{"formula": "Q³ α-cristobalite SiO₂(101) surface (4.9 SiOH nm⁻²)", "case": "band of the wag of CH2 bonded to two C (mixed with the twist of CH2 bonded to two C; 4 modes per cell) at the reacting site after the step O-H* + Ir(EtCp)(cod) → O-Ir(cod)* + EtCpH (cod = 1,5-cyclooctadiene), lateral cell size 1.6 nm²", "xc": "rev-vdW-DF2", "remark": "such values missed their lab check in r2SCAN+rVV10; the product may have lower forms", "mean harmonic wavenumber weighted by IR intensity [cm^-1]": 1303}
{"formula": "(1̄11)-oriented monoclinic HfO₂ with a bare surface", "case": "band of the antisymmetric deformation of CH3 bonded to N (8 modes per cell) at the reacting site after the step SiMe2(NMe2)2 → SiMe2(NMe2)* + NMe2*, lateral cell size 1.3 nm²", "xc": "r²SCAN+rVV10", "remark": "such values missed their lab check in r2SCAN+rVV10; the product may have lower forms", "mean harmonic wavenumber weighted by IR intensity [cm^-1]": 1483, "harmonic freq. (deuterated, H → D) [cm^-1]": 1066}
{"formula": "O/Ru(0001) at θ = 1/4 ML, hcp hollow sites, (2×2)", "case": "band of the antisymmetric deformation of CH3 bonded to Al (2 modes per cell) at the reacting site after the step AlMe3 → AlMe2* + Me*, lateral cell size 1.0 nm²", "xc": "rev-vdW-DF2", "remark": "such values missed their lab check in r2SCAN+rVV10; the product may have lower forms", "mean harmonic wavenumber weighted by IR intensity [cm^-1]": 1393}
{"formula": "β-Si₃N₄(0001) with 6.0 NH₂/nm² and 6.0 NH/nm²", "case": "band of the bend of NH bonded to two Si (mixed with the antisymmetric Si-N stretch of NH bonded to two Si; the higher in wavenumber of 2 such; one mode per cell) at the reacting site before the step N-H* + N-HfCl3* → (N)2HfCl2* + HCl (earlier: HfCl4 binds at N-H and loses Cl as HCl), lateral cell size 1.5 nm²", "xc": "r²SCAN+rVV10", "remark": "such values missed their lab check in r2SCAN+rVV10", "harmonic normal-mode frequency [cm^-1]": 1171, "harmonic freq. (deuterated, H → D) [cm^-1]": 1011}
{"formula": "otherwise H-covered Si(111)", "case": "band of the bend of SiH bonded to three Si (4 modes per cell) at the reacting site after the step SiHCl3(g) → SiHCl2* + Cl* (at two neighbouring top atoms (bare Si and bare Si)), 1.2 nm² cell", "xc": "rev-vdW-DF2", "remark": "the product may have lower forms", "mean harmonic wavenumber weighted by IR intensity [cm^-1]": 601}
{"formula": "hexagonal gallium mononitride", "case": "pair made of an iron atom occupying a gallium lattice site and the beryllium interstitial, charge 0, Cs symmetry, further mode above the host's phonon bands: the 2nd highest of 2, largest on an N with 1 Fe and 3 Ga as neighbours", "xc": "r²SCAN", "mode frequency (harmonic) [cm^-1]": 868}